Calculated properties

Crystal; Space group; Theory; Volume per atom [Å3/atom]
Zn2InPN4; I-4; HSE06 hybrid DFT; 11.6
Mg2HgZnSe4; R3m; vdW-DF-cx; 26.4